Computed values

| Formula | Space group | System | Method | Remark | Result |
|---|---|---|---|---|---|
| C15 CaRh2 | - | - | OFR2 | - | formation energy -0.38 eV per atom |
| CuNiP | P4/nmm | - | PET-OMat-S (machine-learned potential) | - | elastic constant C44 1.58 GPa; Poisson's ratio (Hill average) 0.454 |
| calcium metagermanate | Cmcm | - | DFT-PBEsol | without LO-TO splitting | highest zone-center phonon frequency 706 cm⁻¹ |
| In2Al3As2Sb3 | R3m | (0001) biaxial strain, ε = -3% | DFT-PBEsol | - | lowest optical phonon at the zone centre (negative if imaginary) 31.68 cm⁻¹ |
| CdHgZn2S4 | P3m1 | - | DFT-PBEsol | - | hole mass (harmonic mean over directions) 0.298 m_e; shear modulus (Hill average) 22.32 GPa; Young's modulus (Hill average) 60.25 GPa; elastic constant C11 92.59 GPa; elastic constant C12 50.34 GPa |
| ordered Hf0.5Zr0.5S2 | P2/m | - | vdW-DF3-opt2 | doubtful: it includes the strain energy of another functional's geometry | formation energy -1.73 eV per atom |
| Li4HfS4 | I-42m | - | PBEsol+SOC | - | elastic constant C13 17.71 GPa; elastic constant C33 30.26 GPa; elastic constant C44 11.18 GPa; Poisson's ratio (Hill average) 0.279; longitudinal speed of sound in a polycrystal 3.926 km/s; transverse speed of sound in a polycrystal 2.173 km/s |
| Rb2Ag2SeTe | P-6m2 | -3% biaxial strain in the (10-10) plane, other dimensions held | r²SCAN+SOC | - | energy relative to the unstrained cell 12.23 meV/atom; mean in-plane stress, positive in tension -2.184 GPa |
| CaMn2Bi2 | I4/mmm | at 0.5 GPa | PBEsol+DMFT | - | largest lasting moment of a d shell in the paramagnet 4.671 μB; largest instantaneous moment of a d shell 4.709 μB |
| TaV2Pd2 | Fmmm | - | DFT (LDA) | - | density of states within about 0.4 eV of the Fermi level 0.985 states/eV per atom |
| FeCo2PtB2 | Fmm2 | - | DFT-HSE06 | - | density of states within about 0.4 eV of the Fermi level 0.235 states/eV per atom; spin polarisation near the Fermi level -17.27 %; largest spin moment on one atom 3.067 μB |
| Mn2Fe3 | Fmmm | at 6 GPa | DFT-HSE06 | doubtful: it relaxed to a cell whose proportions differ from the given one's by over 8% | net magnetic moment 3.39 μB per atom |
| SnSiO3 | R-3 | - | DFT-PBEsol | - | lowest optical phonon at the zone centre (negative if imaginary) 119.2 cm⁻¹; mean electronic relative permittivity 4.611; mean lattice thermal conductivity at 300 K 18.11 W/(m K); lattice thermal conductivity across the c axis at 300 K 24.84 W/(m K); lattice thermal conductivity along the c axis at 300 K 4.657 W/(m K); mean lattice thermal conductivity at 300 K with a single isotope of each element 18.69 W/(m K) |
| Mg2Zn3SSe4 | R3m | +1.6% biaxial strain in (10-10), no Poisson relaxation | PET-OMat-S (machine-learned potential) | - | lowest optical phonon at the zone centre (negative if imaginary) 36.71 cm⁻¹ |
| VGe | P213 | cell parameters taken from RuGe | DFT-PBEsol | without LO-TO splitting | highest zone-center phonon frequency 333 cm⁻¹ |
| Fe3Ni3SbAs2 | P-62m | - | rev-vdW-DF2 | not the ground state | density of states within about 0.4 eV of the Fermi level 0.895 states/eV per atom; spin polarisation near the Fermi level -47.66 %; largest spin moment on one atom 2.250 μB |
| SnSiGe2 | P3m1 | at 3 GPa | DFT-PBEsol | - | density of states within about 0.2 eV of the Fermi level 0.116 states/eV per atom |
| ordered Mg0.5Cd0.5O | I-42d | - | DFT (LDA) | without LO-TO splitting | highest zone-center phonon frequency 562 cm⁻¹ |
| Be2Zn3Se3TeS | Cm | - | DFT-r2SCAN | - | computed band gap 2.54 eV |
| Ca4Ir2InGaN2 | I4/mmm | - | rev-vdW-DF2 | - | volume 19.5 Å³ per atom |
| Ni5Al3 | Cmmm | - | rMS-RPBEl | - | density of states within about 0.2 eV of the Fermi level 0.477 states/eV per atom |
| RbSc2Cl7 | Cmmm | -3% biaxial strain in the (001) plane | GW (G₀W₀@HSE06) | - | computed band gap 5.37 eV |
| K4IClBr2 | I-4 | +0.75% biaxial strain in the (001) plane | GW (G₀W₀@r²SCAN) | - | computed smallest direct gap 6.831 eV |
| Li3ClI2 | Imm2 | (001) biaxial strain, ε = +1.5% | DFT-r2SCAN | without LO-TO splitting | highest zone-center phonon frequency 349 cm⁻¹ |